Computed values

CH3NCH on the (001) face of Al/Cu-terminated η2-CuAl in the b < c < a setting / r²SCAN+rVV10//rev-vdW-DF2 (remark: the same calculation in rev-vdW-DF2 missed its lab check) / formation energy taking CH4(g), NH3(g) and H2(g) as reference states 1.94 eV
nitrogen vacancy near the interface of (1-100)-oriented GaN with Si3N4, interface 2, depth 1.3 Å into a-Si3N4, 3 silicon neighbors / DFT-HSE06 (remark: one site in one model; a metastable level; the defect moves or rebonds away from this site; not converged with the cell's size; this method missed its lab check) / (+2/+1) charge transition level above the VBM of amorphous Si3N4 0.86 eV / E_C − E_t (+2/+1, a-Si3N4) 3.58 eV
β-Si3N4(0001) surface with 6.0 NH2 and 6.0 NH groups per nm², etch step (*N)SiF3 + HF(g) + iPrOH(g) → *NH + CH3(CH(CH3)(OH))(g) + SiF4(g) (HF breaking the last Si-N back bond, with iPrOH as the proton's relay; once the site has reacted with 2 HF), 1.50 nm² slab cell / r²SCAN+rVV10 / new nitrogen–hydrogen bond length in the product 1.01 Å
clean (-111) face of ZrO2 in the monoclinic phase, surface Zr atom (bonded to 6 O, and to S of the adsorbate; 1.3 Å below the adsorbate-free surface's top heavy atom) beside reacted BuSH (split into C4H9S (on Zr) and H (on O)), θ = 0.75 nm⁻² / HSE06 ΔSCF on r²SCAN+rVV10 geometries (remark: its lab check passed, but had no case like this; other products may be lower; less sure for a transition metal in a compound) / Zr 3d5/2 relative binding energy (substrate line set to zero) -0.25 eV
polar orthorhombic (Pca21) Hf0.5Zr0.5O2 with Sc on 3.12% of the cation sites and P on 3.12% of the cation sites, zero external stress, single Hf15Zr15ScPO64 SQS cell, concerted ferroelectric switching via tetragonal geometry / DFT (LDA) (remark: the same calculation in r2SCAN+rVV10 missed its lab check; the tetragonal structure is distorted; real films switch at far lower fields) / intrinsic coercive field from the maximum slope of the switching path, forward 45.5 MV/cm / intrinsic coercive field for backward switching, from the steepest slope of the energy path 22.6 MV/cm
the reaction Hf(MeCp)2(NH)* → Hf(MeCp)(NH)* + (MeCp)* on Hf/N-terminated HfN(100) / optB88-vdW//rev-vdW-DF2 (remark: the same calculation in rev-vdW-DF2 missed its lab check; an adsorbate's ring lies on the surface, and has nearly left its metal) / E_a from the adsorbed reactant 0.18 eV
vitreous TiSi2O6, one CH4 molecule, at one cell's bottleneck, in a ring of 3 Ti, 4 Si and 7 O atoms, centred 2.17 Å from the nearest atom of the undisturbed glass, closest contact H to O 2.09 Å / rev-vdW-DF2 on r²SCAN+rVV10 geometries (remark: not checked against measurements; a learned potential made the glass) / E_TS − E_gas for permeation (TS: highest point of the easiest path through the glass, gas: free-gas reference state) 2.03 eV
CH3 adsorbed on Rh(211) precovered with 1.7 (MeCp) per nm², 1.78 nm² cell / rev-vdW-DF2 (remark: the layer has a lower arrangement that the search missed) / net atoms-in-molecules (AIM) charge of the adsorbate -0.23 e / ΔWF on adsorption -0.07 eV / ω_max of the adsorbate (harmonic) 3000 1/cm
hydroxylated rutile SnO2(110), with 4.7 terminal OH and 4.7 bridging OH per nm², C atom (in C2H5Zn; bonded to 2 H, C and Zn) of the adsorbed product of the step O-H* + ZnEt2 → O-ZnEt* + C2H6, coverage 0.78 per nm² / PBEsol ΔSCF on r²SCAN+rVV10 geometries (remark: its lab check passed, but had no case like this; the product may have lower forms) / E_B(C 1s) (adsorbate-free surface E_vac = 0, calibrated to one experimental line) 288.94 eV
bare anatase TiO2(101), N atom (bonded to 2 N, and to Ti of the surface) of intact adsorbed benzotriazole, coverage 0.86 per nm² / r²SCAN+rVV10 / N-N bond length (min) 1.29 Å / N-N bond length (max) 1.35 Å / N(adsorbate)-Ti(surface) bond distance 2.28 Å / height above the topmost non-hydrogen atom of the adsorbate-free surface 1.4 Å
OsAl [#221], Rh-for-Os substitution, chemical potentials bounded by the elemental phases or spontaneous vacancy formation, competing compounds not considered / DFT-r2SCAN (remark: not checked against measurements) / solution energy of Rh under Os-rich conditions, relative to bulk Rh -1.45 eV / solution energy of Rh under Al-rich conditions, relative to bulk Rh -2.34 eV
previously bare (111) facet of bixbyite-phase Y2O3 on which O atoms at an areal density of 3.1 nm⁻² have each been replaced with 2 Br, 1.94 nm² slab cell / r²SCAN+rVV10 (remark: a rebuilt layer, which a real surface needn't reach) / avg. Bader partial charge prior to modification, surface Y binding 2 added Br 2.19 e / mean net atomic charge (Bader) after modification, surface Y with 2 added Br neighbors 2.16 e / starting mean length of the surviving Y–O back bonds at surface Y to which 2 added Br will be bonded 2.269 Å / mean d(Y–O) of intact back bonds, post-modification, surface Y with 2 added Br 2.248 Å
Ag on Ni's site in amorphous Ni50Zr50, mean over sites / PBEsol on r²SCAN geometries (remark: not checked against measurements; a learned potential made the glass; only 1 site gave a value; sites were chosen for an easy hop of the host's atom) / solute–vacancy binding energy for an adjacent Ni vacancy (positive = attraction) -0.20 eV / barrier to jump into a neighbouring Ni vacancy 0.23 eV
aqueous reaction in which ClO⁻ oxidizes the silicon–silicon bond of Si(OH)F-Si on an edge of the hydrogen-capped ten-silicon cage representing the silicon (100) face, explicit solvation by 3 extra waters, 1 molar etchant, oxidation in more than one elementary step / LC-ωPBE-D3(BJ)/SMD//B3LYP-D4 (remark: this method missed its lab check; no saddle was found, so a constrained structure stands in for it) / ΔG of TS1 for Si-O bond formation at 25 °C with respect to the separate reactants 31.2 kJ/mol
beta-gallium sesquioxide [#12], Li-vacancy pair (Li_Ga–Vac_O), Ga site with 4 O neighbours at a mean 1.84 Å and O site with 3 Ga neighbours at a mean 1.91 Å, magnetic moment 1 μ_B at q = +1 and 0 μ_B at q = 0 / DFT-HSE06 (remark: such values missed their lab check) / Franck–Condon energy E_FC in final charge state +1, from the ground-state geometry of initial charge state 0 1.05 eV / Huang-Rhys parameter for charge state +1, from the relaxed geometry of charge state 0 25 / ħω_eff, charge state q = +1, along the +1/0 configuration coordinate 35 meV / Franck–Condon energy E_FC in final charge state 0, from the ground-state geometry of initial charge state +1 1.37 eV / Huang-Rhys parameter for charge state 0, from the relaxed geometry of charge state +1 31 / ħω_eff, charge state q = 0, along the +1/0 configuration coordinate 39 meV
interstitial H in amorphous In2O3 (in cells of 150 atoms), mean over samples / DFT-HSE06 (remark: a learned potential made the glass; not checked against measurements; the RPA puts such levels lower in energy; some of its traps are shallow in r2SCAN, and may ionise in a larger cell) / E_CBM − ε(+1/-1), each charge state in its own ground-state site -1.19 eV